LaTaVGe2 in I-4m2
functional: r2SCAN
EFG V_zz (Ge): 9.67 ×10²¹ V/m²
η of the EFG at Ge: 0.46
absolute value of eQV_zz/h at the germanium nucleus: 45.8 MHz
maximum germanium nuclear quadrupole resonance (NQR) frequency: 7.51 MHz

Y3CuSnSe7 in P63
functional: r2SCAN
4p-projected electron count per Se site in the occupied bands: 4.7
normalized first moment of the occupied Se 4p projected density of states about the VBM: -2.50 eV

YCu2Sn2 in C2/m
functional: r2SCAN
ħω_p (intraband, unscreened): 4.93 eV
minimum unscreened plasma energy over polarizations: 4.00 eV
lowest plasmon energy: 13.61 eV
solar absorptance at zero transmittance: 43 %
daylight transmittance of a 10 nm film: 21 %
hyperbolic bandwidth: 0.00 eV

Tl2U3O8(TeO3)2 in P-1
functional: r2SCAN
5f-projected electron count per U site in the occupied bands: 2.5
normalized first moment of the occupied U 5f projected density of states about the VBM: -1.86 eV
5s-projected electron count per Te site in the occupied bands: 1.3
normalized first moment of the occupied Te 5s projected density of states about the VBM: -8.13 eV
5p-projected electron count per Te site in the occupied bands: 1.9
normalized first moment of the occupied Te 5p projected density of states about the VBM: -4.16 eV

HgInCl in I4/mmm
functional: r²SCAN+rVV10
hyperbolic bandwidth: 0.35 eV
mean imaginary part of the interband dielectric function from 800 to 2500 nm: 0.33

BaVWO6 in C2
functional: r²SCAN+U
volume magnetization μ_0M: 0.088 T

AcMgPbI in R-3m
functional: r²SCAN+rVV10
formation enthalpy: -1.0 eV atom⁻¹

ZnH2C4O4 in C2/c
functional: r2SCAN
electron DOS effective mass: 7.8 m0
effective density of states in the conduction band at room temperature: 5.5e+20 cm^-3
energy separation to the next conduction band: 0.08 eV
hole effective mass: 10 m0
hole DOS mass m_dh: 15 m0
effective density of states at the valence band edge at room temperature: 1.4e+21 cm^-3

Pt3IrS8 in R-3m
functional: r²SCAN+rVV10
optical absorption per unit volume of a small spherical particle in water between 400 and 700 nm: 8.8 μm²/μm³
optical absorption per unit volume of a small spherical particle in water between 700 and 1350 nm: 3.9 μm²/μm³

La2Al3 in Cmce
functional: r2SCAN
L* (CIELAB colour): 82
a* coordinate in CIELAB color space: -3
yellowness (b*): 3
C*: 4

ordered Hf0.2Ti0.8Ir in P4/mmm
functional: r2SCAN
optical absorption per unit volume of a small spherical particle in water between 400 and 700 nm: 8.7 μm²/μm³
optical absorption per unit volume of a small spherical particle in water between 700 and 1350 nm: 5.0 μm²/μm³

Ag3(PF6)F2 in C222
functional: HSE06
theoretical band-gap energy: 3.2 eV

La2MnZrS6 in P21/c
functional: r2SCAN
volume per atom: 23 A^3/atom

TlAuI6 in P-1
functional: r²SCAN+rVV10
EFG V_zz (Tl): 10.4 ×10²¹ V/m²
η of the EFG at Tl: 0.62

KCoAlCl6 in C2
functional: r²SCAN+U+rVV10
ΔE_hull: 50 meV per atom
density: 2.48 g/cm³

palladseite (Pd17Se15)
functional: r2SCAN
avg. Bader vol. (Pd): 18.2 Å³
avg. Bader vol. (Se): 20.2 Å³